Crystal, Symmetry, Theory, Result
Tl2CaO2, R-3m, r2SCAN+rVV10, average atomic basin volume of thallium from Bader analysis 27.3 Å3; average atomic basin volume of calcium from Bader analysis 11.4 Å3; average atomic basin volume of oxygen from Bader analysis 14.2 Å3
Cs2KBi2Br9, P-3m1, r2SCAN+rVV10, average atomic basin volume of cesium from Bader analysis 40.4 Å3; average atomic basin volume of potassium from Bader analysis 27.6 Å3; average atomic basin volume of bismuth from Bader analysis 21.4 Å3; average atomic basin volume of bromine from Bader analysis 41.1 Å3
Cs3AgCo2Br8, P-3m1, r2SCAN+U+rVV10, average atomic basin volume of cesium from Bader analysis 39.8 Å3; average atomic basin volume of silver from Bader analysis 19.6 Å3; average atomic basin volume of cobalt from Bader analysis 13.9 Å3; average atomic basin volume of bromine from Bader analysis 40.3 Å3
orthorhombic Tb2TiO5, -, DFT-r2SCAN, average atomic basin volume of terbium from Bader analysis 13.8 Å3; average atomic basin volume of titanium from Bader analysis 7.6 Å3; average atomic basin volume of oxygen from Bader analysis 14.6 Å3
LiSrAs, Pnma, DFT-r2SCAN, average atomic basin volume of lithium from Bader analysis 3.9 Å3; average atomic basin volume of strontium from Bader analysis 20.3 Å3; average atomic basin volume of arsenic from Bader analysis 45.4 Å3
La2Au4AlGe3, P-4m2, DFT-r2SCAN, average atomic basin volume of lanthanum from Bader analysis 22.3 Å3; average atomic basin volume of gold from Bader analysis 25.3 Å3; average atomic basin volume of aluminum from Bader analysis 9.3 Å3; average atomic basin volume of germanium from Bader analysis 17.9 Å3
C12H28N12O2, P-1, r2SCAN+rVV10, average atomic basin volume of carbon from Bader analysis 7.8 Å3; average atomic basin volume of hydrogen from Bader analysis 5.5 Å3; average atomic basin volume of oxygen from Bader analysis 15.7 Å3; average atomic basin volume of nitrogen from Bader analysis 12.7 Å3
Ru2ZrAl, P4/mmm, DFT-r2SCAN, average atomic basin volume of ruthenium from Bader analysis 21.2 Å3; average atomic basin volume of zirconium from Bader analysis 12.3 Å3; average atomic basin volume of aluminum from Bader analysis 6.6 Å3
Sr3MgGe2O8, P-3m1, DFT-r2SCAN, average atomic basin volume of strontium from Bader analysis 16.7 Å3; average atomic basin volume of magnesium from Bader analysis 4.5 Å3; average atomic basin volume of germanium from Bader analysis 7.5 Å3; average atomic basin volume of oxygen from Bader analysis 15.0 Å3
BaSr2Pd2, P4/mbm, DFT-r2SCAN, average atomic basin volume of barium from Bader analysis 36.9 Å3; average atomic basin volume of strontium from Bader analysis 22.6 Å3; average atomic basin volume of palladium from Bader analysis 37.4 Å3
vacancy-ordered double perovskite Cs2TiCl6, -, r2SCAN+rVV10, average atomic basin volume of cesium from Bader analysis 34.9 Å3; average atomic basin volume of titanium from Bader analysis 8.2 Å3; average atomic basin volume of chlorine from Bader analysis 30.3 Å3
LiSrIn2Cl5, Cmc2_1, r2SCAN+rVV10, average atomic basin volume of lithium from Bader analysis 3.7 Å3; average atomic basin volume of strontium from Bader analysis 18.7 Å3; average atomic basin volume of indium from Bader analysis 29.2 Å3; average atomic basin volume of chlorine from Bader analysis 33.0 Å3